Calculated properties

Formula  Symmetry  System  Method  Remark  Result
bare p(2×2) buckled-dimer (100) surface of silicon modified by adding 1.7 HCl per square nanometer  -  recoil ejection of H from the surface, H knocked outward at 0° to the surface normal, starting 0.51 Å below the highest atom, 1 H-Si bond to the substrate, 1.18 nm² supercell at 0 K  r2SCAN  this method missed its lab check on differences between elements' cohesive energies  frozen-atom removal energy (to take neutral H far away with every atom frozen) 3.50 eV
wurtzite AlN  P6_3mc  Ru-for-Al substitution (RuAl), charge -1, spin 1, about C3v symmetry, nucleus: Al with 4 N at 1.82 to 1.90 Å, 3.15 Å from the atom with the most spin, mean of 6 alike  HSE06  the ground state is unsure; the isotropic part lacks core polarization  isotropic ²⁷Al hyperfine coupling a 5.71 MHz; axial ²⁷Al hyperfine coupling b (A∥ = a + 2b) -0.60 MHz
SiH3CH3 adsorbed on Si-terminated IrSi(011) (axes b < a < c) precovered with 4.4 PF3 per nm²  -  1.57 nm² cell  optB88-vdW//rev-vdW-DF2  the same calculation in rev-vdW-DF2 missed its lab check on clean surfaces  adsorption energy (negative if bound) -0.39 eV
amorphous SiO2 slab bearing 1.4 free OH groups per square nanometer  -  one impact of a neutral 25 eV Kr atom, 0 K slab, normal-incidence trajectory whose line lies 0.34 Å from O 0.6 Å under the top and 1.46 Å from Si 1.2 Å under the top  r2SCAN molecular dynamics  one trajectory, not a mean; a learned potential made the glass  greatest depth of the Kr (below the host's highest atom, negative above it) 3.72 Å; closest approach of the projectile to any H atom 2.81 Å; closest approach of the projectile to any O atom 1.90 Å; closest approach of the projectile to any Si atom 2.05 Å
NO adsorbed on NH2/NH3-terminated GaN(0001), 3 NH2 and 1 NH3 per 4 top Ga atoms  -  adsorbed without dissociation, 0.95/nm²  r2SCAN+rVV10  not checked against measurements; the slab has an unscreened polarization field  adsorption energy (negative if bound) -0.22 eV
c-BN  -  B self-interstitial (B_i), charge -1, Cs but nearly C2v symmetry, local vibrational mode: the 3rd highest of 3  PBEsol at r2SCAN's lattice  -  harmonic wavenumber 1460 cm-1
a-In-Zn-O (cation ratio In:Zn = 1:3)  -  In atom (with a share of the trapped electrons; neighbours O at 2.09, 2.14, 2.15 and 2.23 Å; nearest metal Zn at 2.81 Å; 1.99 Å from the defect) at an O vacancy with one H 2.1 Å away (charge -1; as H on metal; the missing O was bonded to 2 In and 2 Zn; the metals nearest to the vacant site are Zn at 1.7 Å, In at 2.0 Å, Zn at 2.3 Å, In at 2.6 Å and Zn at 2.6 Å)  HSE06 ΔSCF on r2SCAN geometries  not checked against measurements; a learned potential made the glass; it may ionize in a larger cell; metals trap two of the electrons, and in HSE06 such forms are almost never as stable as charge +1; without the cell's charged background, about 0.2 eV higher per unit of positive charge  core-level In 3d binding-energy shift (relative to its element's mean in the defect-free film) -0.52 eV
polar orthorhombic (Pca21) Hf0.25Zr0.75O2 with Ca on 3.12% of the cation sites and compensating vacancies on 1.56% of the O sites  -  stress-free, one quasi-random Zr24Hf7CaO63 cell  HSE06 on r2SCAN+rVV10 geometries  not checked against measurements  calculated band gap (counting any defect levels) 5.04 eV
vacancy-compensated Li-substituted B1-Zn0.67Mg0.33O (dopant cation fraction 8.33%, 4.17% of O sites empty)  -  fully relaxed, single Zn28Mg16Li4O46 SQS  HSE06 on r2SCAN+rVV10 geometries  the same calculation in r2SCAN+rVV10 missed its lab check  energy relative to the wurtzite phase 64.6 meV per formula unit
ZrCpCl3 adsorbed on Si-terminated ZrSi2(021) (axes c < a < b)  -  -  RPBE//rev-vdW-DF2  the same calculation in rev-vdW-DF2 missed its lab check  adsorption energy (negative if bound) 0.10 eV; formation energy (against Zr(s), CH4(g), HCl(g) and H2(g)) 1.32 eV
reaction Ru(tmm)(CO)3* → Ru(CH2C(CH)CH2)(CO)3* + H* on Al-terminated RuAl(100) precovered with 5.0 C2H5 per nm²  -  1.61 nm² cell, tmm: trimethylenemethane  harmonic transition-state theory on RPBE//rev-vdW-DF2  may be too fast, as any rise to the separated fragments isn't counted  log10 of the reaction probability per collision from the gas (300 °C, if the layer doesn't block it) -46.3
O vacancy close to the SiO2/Si0.25Ge0.75(001) interface, with unstrained Si0.25Ge0.75  -  1.4 Å into the amorphous SiO2 from interface 1, total charge 0, reaction: Si-Si + H2 → Si-H + H-Si  r2SCAN  one path at one site in one model; the reactants have a lower arrangement; the products have a lower arrangement; not checked against measurements  reaction energy (final less initial state) 0.75 eV